1. anatase hafnium dioxide(1 1 0) surface, 7.0 Å thick film: HSE06@PBE calculated band gap Eg 5.09 eV [measured: bulk HfO2 (phase not stated): band gap = 5.6 eV]